- NiAl (Pm-3m), free-standing 0.79 nm diameter [100] nanowire, 12 atoms per repeat, as Al6Ni6, 300 K, current along the wire: RPBE on rescaled r2SCAN geometries (remark: not checked against measurements; functionals differ widely on its moments; its moments gain little, and may vanish with more k-points) ballistic conductance at E − E_F = -0.2 eV 4.97 G₀, ballistic conductance at E − E_F = -0.1 eV 5.98 G₀, ballistic conductance at E − E_F = +0.1 eV 7.71 G₀, ballistic conductance at E − E_F = +0.2 eV 7.51 G₀
- WSi2 (tungsten disilicide) (No. 139), unsupported nanowire of diameter 0.77 nm with its axis along [001], made, 27-atom W9Si18 repeat unit, axial transport at 300 K: PBEsol on rescaled r2SCAN geometries (remark: not checked against measurements; the k-mesh may miscount a channel; run without spin, though it may be magnetic) ballistic conductance at E − E_F = -0.2 eV 6.94 G₀, ballistic conductance at E − E_F = -0.1 eV 8.10 G₀, ballistic conductance at E − E_F = +0.1 eV 5.28 G₀, ballistic conductance at E − E_F = +0.2 eV 4.44 G₀
- Ta (tantalum) (No. 229), unsupported nanowire of diameter 0.57 nm with its axis along [111], made, 4-atom repeat unit, axial transport at 300 K: PBEsol on rescaled r2SCAN geometries (remark: not checked against measurements; partly reconstructed from the ideal cut) ballistic conductance at E − E_F = -0.2 eV 5.73 G₀, ballistic conductance at E − E_F = -0.1 eV 5.11 G₀, ballistic conductance at E − E_F = +0.1 eV 5.45 G₀, ballistic conductance at E − E_F = +0.2 eV 4.62 G₀
- Ag (silver) (No. 225), unsupported nanowire of diameter 0.46 nm with its axis along [100], made, 4-atom repeat unit, axial transport at 300 K: PBEsol on rescaled r2SCAN geometries (remark: not checked against measurements) ballistic conductance at E − E_F = -0.2 eV 2.97 G₀, ballistic conductance at E − E_F = -0.1 eV 3.00 G₀, ballistic conductance at E − E_F = +0.1 eV 3.00 G₀, ballistic conductance at E − E_F = +0.2 eV 3.04 G₀
- TiN (titanium nitride) (No. 225), unsupported nanowire of diameter 1.19 nm with its axis along [100], made, 50-atom Ti25N25 repeat unit, axial transport at 300 K: RPBE on rescaled r2SCAN geometries (remark: not checked against measurements) ballistic conductance at E − E_F = -0.2 eV 14.6 G₀, ballistic conductance at E − E_F = -0.1 eV 15.2 G₀, ballistic conductance at E − E_F = +0.1 eV 15.3 G₀, ballistic conductance at E − E_F = +0.2 eV 14.1 G₀
- RhAl (Pm-3m), free-standing 0.82 nm diameter [100] nanowire, 12 atoms per repeat, as Al6Rh6, 300 K, current along the wire: RPBE on rescaled r2SCAN geometries (remark: not checked against measurements) ballistic conductance 5.71 G₀, ballistic conductance per unit area 0.810 ×10¹⁵ S/m², ballistic conductance per unit area relative to bulk 1.69, σ/σ_bulk (same constant τ) 1.34
- WC (tungsten carbide) (No. 187), unsupported nanowire of diameter 0.83 nm with its axis along [10-10], made, 26-atom W13C13 repeat unit, axial transport at 300 K: RPBE on rescaled r2SCAN geometries (remark: not checked against measurements; the k-mesh may miscount a channel) ballistic conductance at E − E_F = -0.2 eV 2.43 G₀, ballistic conductance at E − E_F = -0.1 eV 2.64 G₀, ballistic conductance at E − E_F = +0.1 eV 2.19 G₀, ballistic conductance at E − E_F = +0.2 eV 2.26 G₀
- W (tungsten) (No. 229), unsupported nanowire of diameter 0.6 nm with its axis along [110], made, 8-atom repeat unit, axial transport at 300 K: PBEsol on rescaled r2SCAN geometries (remark: not checked against measurements) ballistic conductance 4.29 G₀, ballistic conductance per unit area 1.18 ×10¹⁵ S/m², ballistic conductance per unit area relative to bulk 1.30, σ/σ_bulk (same constant τ) 0.407, majority-spin fraction of the ballistic conductance 55 %
- NbP (niobium phosphide) (No. 109), unsupported nanowire of diameter 0.78 nm with its axis along [110], made, 14-atom Nb7P7 repeat unit, axial transport at 300 K: r2SCAN meta-GGA (remark: not checked against measurements; magnetic here, unlike the bulk, perhaps spuriously) ballistic conductance 2.77 G₀, ballistic conductance per unit area 0.451 ×10¹⁵ S/m², ballistic conductance per unit area relative to bulk 6.82, σ/σ_bulk (same constant τ) 5.39, majority-spin fraction of the ballistic conductance 28 %
- RuAl (ruthenium aluminide) (No. 221), unsupported nanowire of diameter 1.84 nm with its axis along [100], made, 60-atom Al30Ru30 repeat unit, axial transport at 300 K: PBEsol on rescaled r2SCAN geometries (remark: not checked against measurements; functionals differ widely on its moments; the k-mesh may miscount a channel) ballistic conductance 34.7 G₀, ballistic conductance per unit area 1.01 ×10¹⁵ S/m², ballistic conductance per unit area relative to bulk 0.791, σ/σ_bulk (same constant τ) 0.598
- Mo2N (dimolybdenum nitride) (No. 141), unsupported nanowire of diameter 0.59 nm with its axis along [001], made, 18-atom Mo12N6 repeat unit, axial transport at 300 K: PBEsol on rescaled r2SCAN geometries (remark: not checked against measurements) ballistic conductance at E − E_F = -0.2 eV 2.20 G₀, ballistic conductance at E − E_F = -0.1 eV 1.42 G₀, ballistic conductance at E − E_F = +0.1 eV 0.876 G₀, ballistic conductance at E − E_F = +0.2 eV 1.81 G₀
- AlIr (No. 221), unsupported nanowire of diameter 0.49 nm with its axis along [110], made, 6-atom Al3Ir3 repeat unit, axial transport at 300 K: PBEsol + non-self-consistent spin-orbit coupling on rescaled r2SCAN geometries (remark: not checked against measurements; functionals differ widely on its moments; its moments gain little, and may vanish with more k-points; very sensitive to the Fermi level) ballistic conductance at E − E_F = -0.2 eV 2.22 G₀, ballistic conductance at E − E_F = -0.1 eV 2.13 G₀, ballistic conductance at E − E_F = +0.1 eV 2.49 G₀, ballistic conductance at E − E_F = +0.2 eV 2.44 G₀